Formula & Symmetry & System & Method & Remark & Result & experiment \\
\hline
orthorhombic In2GaAlAs4 & Pmm2 & - & PET-MAD-S 1.6 (machine-learned potential) & - & V/N 25.5 Å3/atom & - \\
orthorhombic Co2Pd2BiSbAs2 & Pmm2 & (1,1) superlattice & DFT-PBEsol & - & density of states N(E) averaged over approximately EF ± 0.4 eV 0.691 states/eV per atom; highest phonon frequency at q = 0 for the cell used in the calculation 269.8 1/cm & - \\
NiAs-type CrTe & P63/mmc & - & DFT-PBEsol & - & net spin moment 1.70 μB per atom & saturation moment per atom 1.25 μB (0 K) \\
chalcopyrite ZnGeAs2 & - & - & mBJ & - & electron effective mass 0.08 m_e & - \\
orthorhombic HfZrV2Si2Ge2 & Pmm2 & (2,2) superlattice & MACE-MPA-0 (machine-learned potential) & doubtful: it relaxed to a cell whose proportions differ from the given one's by over 8% & V/N 16.7 Å3/atom & - \\
cubic VCr & Pm-3m & (1,1) superlattice & DFT-PBEsol & - & density of states N(E) averaged over approximately EF ± 0.4 eV 0.878 states/eV per atom; Drude ħω_p (rms average over x, y and z) 7.506 eV; directionally averaged resistivity–mean free path product 5.617 10⁻¹⁶ Ω m² & - \\
AuCu2 & P-3m1 & - & PET-OMat-S (machine-learned potential) & - & formation enthalpy 0.04 eV per atom & - \\
Heusler Cu2MnIn & - & - & LAK & - & net spin moment 0.99 μB per atom & saturation moment per atom 1 μB \\
hexagonal LiAlPI & P63mc & - & DFT-PBE & doubtful: it includes the strain energy of another functional's geometry & formation enthalpy -0.17 eV per atom & - \\
cubic SnSiO4 & F-43m & - & DFT (LDA) & - & calculated Eg 2.78 eV & - \\
monoclinic LiGaSeS & P2/m & (1,1) superlattice & PBE+D3 & - & V/N 17.8 Å3/atom & - \\
cubic CaZrIr4 & F-43m & (1,1) superlattice & DFT-PBEsol & - & formation enthalpy -0.55 eV per atom & - \\
rock-salt HfN & Fm-3m & - & DFT-PBEsol & - & density 13.97 g cm⁻³; a 4.507 Å; average distance from Hf to its 6 nearest neighbors 2.253 Å & density 14 g/cm³ (theoretical density), a = 4.52 Å (fcc) \\
ZrS2 & - & freestanding sheet, 2L, θ = 0°, S aligned over a deeper S atom & DFT-r2SCAN & - & calculated Eg 1.32 eV & - \\
CuAl2S4 & - & freestanding sheet, two monolayers stacked with a 180° twist, sulfur above sulfur & PBE+D3 & - & density of states N(E) averaged over approximately EF ± 0.2 eV 0.298 states/eV per atom; interlayer binding energy Eb of the two sheets 0.532 J/m^2 & - \\
CaLa & P4/mmm & 1 + 1 superlattice & DFT-PBEsol & - & V/N 37.0 Å3/atom & - \\